Simulation summary

* non-crystalline Ta₂O₅ with 4.7 surface OH groups per square nanometer, H2 adsorbed on a full inhibitor layer of acetylacetone (enol) (bound by Hacac + OH* → C5H7O2* + H2O; 3.1 per nm²), 1.27 nm² cell: transition-state theory on rev-vdW-DF2//r2SCAN+rVV10 (remark: r2SCAN+rVV10 missed its lab check on layers' densities and losses; one patch of a glass that a learned potential made; the slab has a lower form) kB T² d ln k_des/dT for molecular desorption at 250 °C 0.01 eV, log10 of the molecular desorption rate constant in s⁻¹ at 150 °C 12.4, log10 of the molecular desorption rate constant in s⁻¹ at 250 °C 12.4, log10 of the molecular desorption rate constant in s⁻¹ at 350 °C 12.4, log10 of the molecular desorption rate constant in s⁻¹ at 450 °C 12.4
* amorphous Ta₂O₅ capacitor with TiN(001) electrodes and 5.2 excess O atoms per nm², Ta atom (bonded to 7 O at 1.90 to 2.21 Å; 5.4 Å into the amorphous Ta2O5 from the electrode's outer plane) in a stack: r2SCAN (remark: one small model of the interface) ground-state net Bader charge on the tantalum atom 3.05 e
* the reaction Pt(acac)2* → Pt(acac)* + acac* on Si-terminated PtSi(011) (axes b < a < c), acac: acetylacetonate: harmonic transition-state theory on rev-vdW-DF2 (remark: this method missed its lab check on barriers; DFT didn't follow the whole path) log10 k_fwd (s⁻¹) at 200 °C 9.6, log10 k_fwd (s⁻¹) at 300 °C 9.9, log10 k_fwd (s⁻¹) at 400 °C 10.1, log10(k_rev/s⁻¹) at 300 °C, per site at unit coverages -17.9, log10 of the reactive sticking coefficient at 300 °C 0.0
* tetragonal Lu₂Pd₂Pb (P4/mbm), r2SCAN structure: r2SCAN (ρ₀λ)_a, constant mean free path 17.9 ×10⁻¹⁶ Ω m², ρλ along the c axis at constant λ 10.7 ×10⁻¹⁶ Ω m², resistivity times electron mean free path (same λ for all states, from the directional mean of the conductivity) 14.6 ×10⁻¹⁶ Ω m²
* the reaction CH2CH(CH2)O* + O* → CH2CH(CH)O* + OH* on Ir(111): RPBE//rev-vdW-DF2 (remark: not checked against measurements) reaction energy for separately adsorbed reactants and products 0.71 eV
* adsorbed CH₃CH on Si-terminated CoSi₂(111): rev-vdW-DF2 (remark: this method missed its lab check) E_f (vs. CH₄(g), H₂(g)) 1.37 eV
* gas-phase reaction [Y(nPr)3]2 → 2 Y(nPr)3: ωB97M-V//PBE0-D3(BJ) (remark: not checked against measurements) enthalpy change of dissociation at 298 K 197.8 kJ mol⁻¹, reaction Gibbs free energy at 298 K and 1 bar 147 kJ mol⁻¹, reaction Gibbs free energy at 500 K and 1 bar 107 kJ mol⁻¹, reaction Gibbs free energy at 700 K and 1 bar 67 kJ mol⁻¹
* gallium zinc oxide (amorphous, 1 Ga per 2 Zn), Ga atom (with a share of the trapped electrons; neighbours O at 1.88, 1.89 and 1.96 Å; nearest metal Zn at 2.46 Å; 2.29 Å from the defect) at interstitial H (charge -1; as a hydroxyl; nearest metals Ga at 2.3 Å, Zn at 2.3 Å, Zn at 2.4 Å, Zn at 2.6 Å and Zn at 2.7 Å): r2SCAN (remark: not checked against measurements; a learned potential made the glass; metals trap two of the electrons, and in HSE06 such forms are almost never as stable as charge +1; includes a lasting rearrangement of the glass; without the cell's charged background, about 0.2 eV higher per unit of positive charge; with the core hole its sign may differ) initial-state chemical shift of the Ga 1s binding energy from its mean in the defect-free film -0.19 eV, initial-state Ga 1s core-level binding energy shift relative to the same atom in the defect-free structure -0.28 eV